compound	symmetry	method	remark	CBM effective mass [m_e]
K2BiSbF12	Cmmm	SCAN	-	2.18
K4AgAuSb2	No. 12	mBJ	-	0.45
Bi2Sb2S3TeSe2	Cm	LDA	doubtful: the gap is so narrow that the bands may be inverted	0.13
Pb5S3Te2	No. 166	PBE	doubtful	0.13